Calculated properties

According to rVV10, Al2NCl in P3m1 has a formation energy of -0.8 eV per atom.
According to PET-OMat-S (machine-learned potential), PbGeSi14 in P-4m2 has a formation energy of 0.1 eV per atom.
According to PBE, TiGeO4 in P21/c has a formation energy of -2.3 eV per atom.
At the LAK level, ordered Mg0.75Hg0.25F2 in C2/m (remark: doubtful: it includes the strain energy of another functional's geometry) shows a formation energy of -3.3 eV per atom.
At the PBE level, SrAg2Si2 in I4/mmm shows a formation energy of -0.3 eV per atom.
At the SevenNet-0 (machine-learned potential) level, ordered Sc0.5Ga0.5N in Cm shows a formation energy of -1.1 eV per atom.
According to LDA, Ca4GaSb in R-3m has a formation energy of -0.6 eV per atom.
In the lab, MgH2 (P42/mnm) shows a formation enthalpy of -75.3 kJ/mol (298.15 K). At the PBEsol level, magnesium dihydride in Pnma shows a formation energy of -0.2 eV per atom.
At the PBE level, lanthanum lutetium oxide in C2/m shows a formation energy of -3.5 eV per atom.
According to PBEsol, Ge2HfN4 in Pm (remark: doubtful) has a formation energy of -0.6 eV per atom.
At the PET-OMAD-S+D3(BJ) (machine-learned potential) level, TiAsCl in P3m1 shows a formation energy of -1.0 eV per atom.
According to PBEsol+D3(BJ), Bi2NClI2 in P-4m2 (remark: doubtful: it includes the strain energy of another functional's geometry) has a formation energy of 0.1 eV per atom.
At the r²SCAN level, AsAlNSb in P3m1 shows a formation energy of 0.4 eV per atom.
At the LDA level, Ti6GaSn in P-6m2 (remark: doubtful: it includes the strain energy of another functional's geometry) shows a formation energy of -0.3 eV per atom.
According to PBE, Ta2FeB2 in P4/mbm has a formation energy of -0.7 eV per atom.
According to PBEsol, TiSiC2 in P3m1 (P3m1 order with 38% unlike pairs) (remark: doubtful: it includes the strain energy of another functional's geometry) has a formation energy of -0.1 eV per atom.